First-principles data

vdW-DF-cx run on CaIn (I4/mmm), neutral indium-on-calcium antisite defect (12-fold site), 32-atom simulation cell, In-rich chemical potentials (remark: doubtful: it includes the strain energy of another functional's geometry) finished: defect formation energy = 0.02 eV
MACE-MPA-0 (machine-learned potential) run on tetragonal BTO, neutral oxygen vacancy (next to 1 Ti), 30-atom host supercell, chemical potentials taken from the elemental phases finished: defect formation energy = 4.83 eV
PBE run on Al4Bi2PSb (P3m1), neutral antimony vacancy, 32-atom host supercell, chemical potentials taken from the elemental phases finished: defect formation energy = 2.67 eV
PBE run on β-tin(IV) nitride (P6_3/m), neutral interstitial lithium, 28-atom simulation cell, N-rich chemical potentials finished: defect formation energy = -1.08 eV
PBEsol run on AlAsInP (Cc), neutral arsenic vacancy, 32-atom host supercell, chemical potentials taken from the elemental phases finished: defect formation energy = 3.08 eV
PBEsol run on C2HfTi (R-3m), neutral hafnium-on-titanium antisite defect, 28-atom host supercell, chemical potentials taken from the elemental phases (remark: doubtful: it includes the strain energy of another functional's geometry) finished: defect formation energy = -0.32 eV
PBEsol run on AlGa2InO6 (R3), neutral indium vacancy, 40-atom host supercell, chemical potentials taken from the elemental phases finished: defect formation energy = 7.98 eV
PBE run on GeHfS8Zr2 (P-42m), neutral sulfur vacancy (3-fold site), 24-atom host supercell, chemical potentials taken from the elemental phases finished: defect formation energy = 1.34 eV
PBEsol run on InAlAsSb (P3m1), neutral As vacancy, 36-atom cell, from the pure elements (remark: doubtful: it includes the strain energy of another functional's geometry) finished: defect formation energy = 1.75 eV
PBEsol run on rock-salt KCl (Fm-3m), neutral K interstitial, 32-atom cell, Cl-rich (remark: doubtful: it includes the strain energy of another functional's geometry) finished: defect formation energy = 6.04 eV
WC run on Al2PAs (P-4m2), neutral P-on-As antisite, 32-atom cell, from the pure elements (remark: doubtful: it includes the strain energy of another functional's geometry) finished: defect formation energy = -0.22 eV
PBEsol run on wurtzite cadmium(II) oxide (P6_3mc), neutral interstitial xenon, 36-atom simulation cell, O-rich chemical potentials finished: defect formation energy = 3.82 eV
LDA run on MoSSe (P-6m2), neutral selenium-on-sulfur antisite defect, 24-atom host supercell, chemical potentials taken from the elemental phases (remark: doubtful: it includes the strain energy of another functional's geometry) finished: defect formation energy = 0.57 eV
PET-OMat-S (machine-learned potential) run on B2CoFe3 (Fmm2), neutral iron vacancy (next to 4 B, 4 Co and 7 Fe), 36-atom host supercell, chemical potentials taken from the elemental phases finished: defect formation energy = 1.91 eV
r²SCAN run on WC-type niobium mononitride, neutral interstitial oxygen, 36-atom simulation cell, Nb-rich chemical potentials (remark: doubtful: it includes the strain energy of another functional's geometry) finished: defect formation energy = 0.02 eV
r²SCAN run on Ge3Si4 (P1), neutral Si-on-Ge antisite (site 1 of 6), 28-atom cell, Si-rich finished: defect formation energy = 0.02 eV
PBE run on NiPdSi2 (Pmn2_1), neutral silicon vacancy (site 1 of 2), 32-atom host supercell, chemical potentials taken from the elemental phases (remark: doubtful: it includes the strain energy of another functional's geometry) finished: defect formation energy = 1.00 eV
PBE run on O6Sc3Y (R3), neutral scandium vacancy (site 3 of 3), 40-atom host supercell, chemical potentials taken from the elemental phases finished: defect formation energy = 12.81 eV
LDA run on Al2InGa3N3P3 (P31m), neutral P vacancy (next to 1 Al and 3 Ga), 36-atom cell, from the pure elements finished: defect formation energy = 1.34 eV
PW91 run on HfTiZr2Si4O16 (C2), neutral O vacancy (site 3 of 8), 24-atom cell, from the pure elements (remark: doubtful: it includes the strain energy of another functional's geometry) finished: defect formation energy = 5.50 eV
PBEsol+D3(BJ) run on Sb6SeTe8 (Cm), neutral tellurium vacancy (site 4 of 5), 30-atom host supercell, chemical potentials taken from the elemental phases (remark: doubtful: it includes the strain energy of another functional's geometry) finished: defect formation energy = 1.94 eV
PET-OMat-S (machine-learned potential) run on MgCd2PAs (P3m1), neutral Mg vacancy, 30-atom cell, from the pure elements finished: defect formation energy = 1.75 eV
SevenNet-0 (machine-learned potential) run on HfTi2W8Zr (P3m1), neutral titanium vacancy (next to 3 Ti, 12 W and 1 Zr), 36-atom host supercell, chemical potentials taken from the elemental phases finished: defect formation energy = 4.53 eV
r²SCAN run on monoclinic ClKO3 (P2_1/m), neutral chlorine vacancy, 40-atom host supercell, chemical potentials taken from the elemental phases (remark: doubtful: it includes the strain energy of another functional's geometry) finished: defect formation energy = 1.59 eV